First-principles data

HSE06 on r2SCAN geometries predicts that an O atom (bonded to 1 In, 2 Ga and 1 Zn; 3.39 Å from the defect) at interstitial H (charge -1; as H on metal; nearest metals Ga at 1.7 Å, Zn at 1.9 Å, Ga at 2.4 Å, Ga at 2.6 Å and Ga at 3.2 Å) in InGaZnO4 (amorphous, quench rate = 3 K/ps) (remark: such values missed their lab check; a learned potential made the glass; usually not the lowest form at this charge) has a ¹⁷O C_Q of -2.31 MHz.